## Pca2₁ ZrO2 with 3.12% Al on cation sites and 1.56% H on anion sites, fully relaxed, single Zr31AlO63H SQS
r2SCAN+rVV10 results
effective coordination number (ECN) of H: 2.9
average bond length lav of H: 2.062 angstrom